First-principles data

Calculations on InAs0.375P0.5625Sb0.0625/InAlSb (In content 12.5%) on a (001) In0.125Al0.875Sb substrate with HSE06 + spin-orbit coupling yield an electron barrier from the first layer into the second of 1.27 eV, a hole barrier from the first layer into the second of -0.189 eV, a computed first layer's gap of 0.412 eV and a computed second layer's gap of 1.49 eV.